With RPBE + harmonic transition-state theory on rescaled r2SCAN geometries and vibrations, we obtain for an excess oxygen atom in a-Ta₅₀C₂₅N₂₅ (neglecting quantum-mechanical tunneling, mean for the set of cells) (remark: not checked against measurements; a saddle's energy may be too low, if the glass itself settled; a most stable site has a host atom moved to another place, and a lower one may have been missed; mostly host atoms move at a saddle, so the prefactor is poor; for H in metallic glasses such barriers are mostly above the measured ones; a learned potential made the glass; may be off by several orders of magnitude) a base-10 logarithm of the diffusivity in m²/s at 25 °C of -44.5, a base-10 logarithm of the diffusivity in m²/s at 100 °C of -36.9 and a base-10 logarithm of the diffusivity in m²/s at 400 °C of -23.4. Calculations on a Mo atom (in C2H5Cl3Mo; bonded to C and 3 Cl, and to O of the surface) of the adsorbed product of the step O-MoCl4* + BEt3 → O-MoEtCl3* + BEt2Cl (earlier: MoCl5 binds at O-H and loses Cl as HCl) on low-cristobalite SiO₂ (101) facet terminated by single silanols at 4.9/nm² (coverage = 0.61/nm2) with HSE06 ΔSCF on r2SCAN+rVV10 geometries (remark: its lab check passed, but had no case like this; its calibration, in a metal, may not carry over; the product may have lower forms; about the mean of a spin-split line; functionals disagree widely; less sure for a transition metal in a compound) yield a Mo 3d5/2 BE (vs. E_vac of the adsorbate-free surface, one-point calibration to experiment) of 238.32 eV. Calculations on the isolated neutral N–In diatomic system (lowest electronic state found, positive when In carries the partial positive charge) with scalar-relativistic r2SCAN yield an electric dipole moment at an internuclear distance of 1.6 Å of 2.05 D, an electric dipole moment at an internuclear distance of 1.8 Å of 2.57 D and an electric dipole moment at an internuclear distance of 2 Å of 3.03 D. Calculations on H₂O on clean β-Si₃N₄(0001) (coverage 0.67 per nm², reacted: split into OH (on Si) and H (on N), 1 O-H bond opened) with ωB97M-V//r2SCAN+rVV10 (remark: not checked against measurements; the surface is metastable, as it has a lower form; other products may be lower) yield an adsorption energy with surface reaction, referenced to the gas-phase molecule (exothermic negative) of -4.12 eV. With DFT (PBEsol), we obtain for the anatase polymorph of TiO₂ doped substitutionally with 1 Be (for Ti) and interstitially with 2 H per 16 formula units (lowest-energy config. found, stress σ = 0, s.g. P1, ideal anatase axes a ≤ b) (remark: not checked against measurements) a lattice parameter a of 3.763 Å, a lattice parameter b of 3.780 Å, a c-axis lattice constant of 9.568 Å, a cell volume per formula unit of 34.03 Å³ and a greatest deviation of any interaxial angle from 90° of 0.5 degrees. With LC-ωPBE-D3(BJ)/SMD//B3LYP-D4, we obtain for the aqueous cleavage of the Si-N bond of Si(NH2)3-N(SiH3)2 (a cluster model of silicon nitride) by NH2OH (by its O) (with 3 extra explicit water molecules and 1 M etchant, via an associative route) (remark: this method missed its lab check; the change with temperature is unreliable; ωB97M-V's Si-N barriers are far below those from measured etch rates) a common logarithm of the transition-state theory (TST) rate per bond per second in 1 molar etchant at 80 °C of 1.1. Calculations on the reaction MoCl5 → MoCl4* + Cl* at a full inhibitor layer of aniline (bound by aniline → C6H6N* + ½ H2; 2.0 per nm²), less one molecule per cell, on clean (110) facet of W (A = 1.48 nm², P = 10 Pa) with transition-state theory on rev-vdW-DF2//r2SCAN+rVV10 (remark: not checked against measurements; with estimated vibrations) yield a log10 of the forward rate constant from the adsorbed state (s⁻¹) at 400 °C of 11.4. Calculations on an O atom (bonded to 2 In and 1 Ga; 3.66 Å from the defect) at an O vacancy (charge 0; the missing O was bonded to 3 In; nearest metals In at 1.8 Å, In at 2.2 Å, In at 2.3 Å, In at 2.8 Å and Ga at 3.8 Å) in amorphous In-Ga-O with In:Ga = 3:1 with LAK on r2SCAN geometries (remark: such values missed their lab check; a learned potential made the glass) yield a ¹⁷O C_Q of 2.71 MHz. With DFT-LDA, we obtain for polar orthorhombic (Pca21) Hf₀.₅Zr₀.₅O₂ with Mg on 3.12% of the cation sites and compensating vacancies on 1.56% of the O sites ((111) film, equibiaxial strain +2%, one SQS realization, cell contents Zr₁₆Hf₁₅MgO₆₃) (remark: not checked against measurements) a mean static k value at fixed strain of 25.7, a through-thickness static dielectric constant at fixed strain of 25.6, an average high-frequency dielectric constant ε_∞ of 5.25, a static dielectric tensor component ε_11 at fixed strain, with 1 along the long axis a of 21.5, a b-axis static k value at fixed strain of 27.9 and a static dielectric constant along the polar c axis at fixed strain of 27.7. Calculations on an O atom (bonded to 1 In and 1 Ga at 1.79 to 2.02 Å) in amorphous InGaZnO₄ (a-InGaZnO₄) (defect-free quenched configuration #8) with HSE06 on r2SCAN geometries (remark: such values missed their lab check; a learned potential made the glass) yield a ¹⁷O C_Q of -6.38 MHz. Calculations on C at a substitutional site in diamond-cubic Ge (at the measured lattice, charge 0, Td symmetry, local vibrational mode: the only one, 3-fold degenerate) with DFT (r2SCAN) yield a ¹²C→¹³C isotope shift of the harmonic frequency for the defect's C atom of -18.8 cm⁻¹. With DFT (r2SCAN), we obtain for an O atom (bonded to 1 Ga and 3 Zn; 3.48 Å from the defect) at interstitial H (charge +1; as a hydroxyl; nearest metals Zn at 2.3 Å, Ga at 2.5 Å, In at 2.7 Å, Zn at 2.8 Å and Ga at 3.0 Å) in amorphous indium gallium zinc oxide with an atomic ratio of In:Ga:Zn = 1:2:1 (remark: such values missed their lab check; a learned potential made the glass; includes a lasting rearrangement of the glass) a ¹⁷O C_Q of 1.39 MHz and a quadrupolar asymmetry parameter η_Q of 0.60.